Computed values

Q: What does BLYP give for HfMn2P2 in I4/mmm?
A: The E_form is -0.6 eV per atom.